Computed values

Q: What does r2SCAN+rVV10 give for orthorhombic Bi3LaTi (210) (Pbcm)?
A: The surface energy is 0.93 J m⁻².

Task: estimate the r2SCAN result for monoclinic ordered CuAlTe1.5S0.5 (C2).
Answer: heat of formation -0.53 eV per atom